First-principles data

Compound; Space group; Functional; ion-clamped dielectric constant from the HSE06 hybrid functional
KMgPO4; Pna21; HSE06, on the structure from r2SCAN+rVV10; 2.27